{"compound": "LaRh3Si2", "space_group": "Imma", "method": "r²SCAN", "volume per atom [Å^3/atom]": 16.4}